First-principles data

[r2SCAN] monoclinic Be2MgY2Si2O10 [P2_1/c]: mean atomic volume = 11 Å3/atom
[r2SCAN] trigonal CoPd2 intermetallic [P-3m1]: ΔH_f = 0.0 eV per atom
[r2SCAN] hexagonal KCoO2 (potassium cobalt oxide) [P6_3/mmc]: compression modulus = 147 GPa
[revTPSS] orthorhombic disodium tellurate [Pbcn], Cu_{i} center: Δμ_tot of the cell upon incorporation of a single Cu atom = 1 Bohr magnetons
[r2SCAN] monoclinic titanium triselenide [P2_1/m]: mean atomic volume = 23 Å3/atom
[HSE06] rhombohedral LuPuO4 (lutetium plutonium oxide) [R-3m]: computed min. direct gap = 2.96 eV
[r2SCAN+U] monoclinic TaMoO5 (tantalum molybdenum oxide) [C2/c]: ρ = 6.98 g/cm^3, signed distance to the hull of all other phases (positive above) = 58 meV per atom
[HSE06] orthorhombic Cs2SiP2 [Ibam]: computed band gap E_g = 2.0 eV
[r2SCAN] hexagonal La4Ni17Ru3 intermetallic [P-62m], H_{i} center: H–host binding energy for a single guest atom = 0.29 eV, ΔV_rel(H_i) = -0.2 Å^3, Δμ_tot of the cell upon incorporation of a single H atom = -3.16 Bohr magnetons, decrease in total magnetic moment on adding one H atom = 3.16 Bohr magnetons
[r2SCAN] RbGa3O5 [Pmma]: ΔH_f = -2.0 eV per atom
[r2SCAN+U] cubic Sr4HfV3O12 (strontium hafnium vanadium oxide) [Im-3m]: shear modulus G = 113 GPa, elastic modulus = 283 GPa
[r2SCAN] NdNiB [P4/nmm], (001) surface, no spin: surface energy γ = 0.7 J/m2
[r2SCAN] KNiCu5AlAs2 [R3m]: magnetization M = 0.0 μB per atom
[HSE06] triclinic Ca2LiIBr2ClF [P-1]: computed band gap E_g = 5.8 eV
[r2SCAN] monoclinic CuLiP2N4 [Pc]: ρ = 4.13 g/cm^3, signed distance to the hull of all other phases (positive above) = 24 meV per atom, crystal binding energy relative to isolated atoms = 4.53 eV per atom
[HSE06] cubic Ac4FeAl3O12 (actinium iron aluminum oxide) [Im-3m]: computed band gap E_g = 3.9 eV
[r2SCAN+rVV10] CsLa2CuTeSe3 [Cmcm], neutral Te vacancy: vacancy-induced change in total magnetic moment = 0.40 Bohr magnetons
[r2SCAN] hexagonal CuY3SiSe7 [P6_3]: shear modulus G = 29 GPa, elastic modulus = 75 GPa
[r2SCAN, with faces that a learned potential relaxed and DFT didn't] tetragonal Sc4Zr4In intermetallic [I4/mmm], face: (0 0 1): E_form of a 5 nm particle from MLFF-relaxed slabs not re-relaxed in DFT = 0.226 eV per atom
[r2SCAN, against HSE06's band edges] 3C-silicon carbide, H_{i} center: donor ionization energy = 0.43 eV, energy of the defect's acceptor level (E_VBM = 0) = 1.80 eV, distance of the deepest charge transition level from the closer band edge = 0.43 eV, ΔE_form(H_i, q = +1) at the VBM = 1.29 eV
[r2SCAN+rVV10] rock-salt HfN [Fm-3m]: ΔH_f = -2.0 eV per atom [experiment: formation enthalpy -369.4 kJ/mol (NaCl type)]
[r2SCAN+rVV10] tetragonal Al2ZnGeSb4 [I-42m]: computed band gap E_g = 0.5 eV
[r2SCAN] K3Ca12Bi4Se3Br9 [Pm-3n], (310) surface (remark: may be polar): surface energy γ = 0.4 J/m2
[r2SCAN] triclinic silver ditungstate [P-1]: shear modulus G = 24 GPa, elastic modulus = 65 GPa
[r2SCAN] cubic Ba4Mo3Se7 (barium molybdenum selenide) [Fm-3m]: ρ = 5.58 g/cm^3, signed distance to the hull of all other phases (positive above) = 131 meV per atom, crystal binding energy relative to isolated atoms = 4.54 eV per atom
[HSE06] WMoAs4Te4 [Pmma]: computed min. direct gap = 1.33 eV, computed E_g^SOC = 0.99 eV
[r2SCANh] monoclinic ReZn16P7N24 [Cm]: ΔH_f = -0.5 eV per atom
[r2SCAN] monoclinic Li7Ag2As3 (lithium silver arsenide) [Cc]: shear modulus G = 29 GPa, elastic modulus = 72 GPa
[r2SCAN] hexagonal Ti2PbO (titanium lead oxide) [P6_3/mmc]: magnetization M = 0.0 μB per atom
[r2SCAN] tetragonal Al4Os6Ru4Ti4CsAs2 [I4/mmm]: ρ = 10.01 g/cm^3, signed distance to the hull of all other phases (positive above) = 65 meV per atom, crystal binding energy relative to isolated atoms = 6.00 eV per atom, total DOS at the Fermi energy = 0.42 per eV per atom
[r2SCAN] orthorhombic Ba3ZrTi2N6 (barium zirconium titanium nitride) [Pmmn], (001) surface plane (remark: on (001), C next to Ba, H to Ba and N): dissociative adsorption barrier of gas-phase CH4 (r2SCAN) = 0.38 eV, r2SCAN activation energy for dissociation of adsorbed CH4 = 0.50 eV, r2SCAN saddle-point energy for CH4 dissociation = 0.38 eV
[PBEsol] La2AuSb4 [P-4m2]: compression modulus = 68 GPa